First-principles data

We ran r2SCAN+rVV10 on Mn3Sb2 (P-4m2) and found that its magnetic moment is 1.00 μB per atom. We ran r2SCAN on Cs2TlSbF6 (Fm-3m) and found that its magnetic moment is 0.00 μB per atom. When CoSCl (P63mc) is calculated with r2SCAN+rVV10, the magnetic moment is 0.00 μB per atom. When MnBr2 (P-31m) is calculated with r2SCAN+U+rVV10, the magnetic moment is 0.56 μB per atom. We ran r2SCAN+rVV10 on ordered Mg0.5Cd0.5S (Pna21) and found that its magnetic moment is 0.00 μB per atom. We ran PBE on FeGaCrO6 (I212121) and found that its magnetic moment is 0.00 μB per atom. We ran PBE0 on PbLuAgF6 (Imm2) and found that its magnetic moment is 0.00 μB per atom. When Mn2IrPt2Al2 (I4/mmm) is calculated with r2SCAN, the magnetic moment is 0.00 μB per atom.